crystal	theory	bulk modulus [GPa]
double perovskite strontium aluminum niobate	PBEsol	181